Simulation summary

1. C6H14O5 [C2], at 6 GPa: DD-r2SCANH calculated band gap 9.9 eV
2. PtCu [#221]: WC+SOC DOS near E<sub>F</sub> (about ±0.2 eV) 1.161 states/eV per atom, average Fermi velocity 2.802 10⁵ m/s
3. CoTeMoO<sub>6</sub> [#18]: TASK (remark: not the ground state) net spin moment 0.3 μ_B/atom
4. Pt2Ni3In4 [P3m1]: r²SCAN density 10.81 g/cm3, average nearest-neighbor distance 2.592 Å, lattice parameter a 4.177 Å, unit-cell edge length c 10.43 Å, average distance from the In site to its first coordination shell 2.710 Å